Simulation summary

Q: What does DFT-HSE06 give for a (11-20) film of AuSnAs (about 8 Å thick (on the ordered crystal's own axes), with Li for the outermost Au)?
A: The mean density of states in a window of roughly ±0.2 eV centred on EF is 0.259 states/eV per atom.

Q: What does rVV10 give for a 2D slab of monoclinic ZrSn2F8 in #12 (1-layer-thick film)?
A: The CBM depth below vacuum is 2.2 eV.